Ta$_2$MoIr (space group P4/mmm)
functional: HSE06 hybrid DFT
volume per atom: 16.3 Å³ per atom